DFT results

amorphous InGaZnO4 of low density (5.53 g/cm³), O atom (bonded to 1 In and 2 Ga; 2.55 Å from the defect) at an O vacancy (charge 0; the missing O was bonded to 2 Ga and 2 Zn; nearest metals Ga at 1.2 Å, Zn at 1.8 Å, Zn at 1.9 Å, Ga at 2.6 Å and Ga at 2.9 Å) by LAK on r2SCAN geometries (remark: such values missed their lab check; a learned potential made the glass) → C_Q(¹⁷O) 4.72 MHz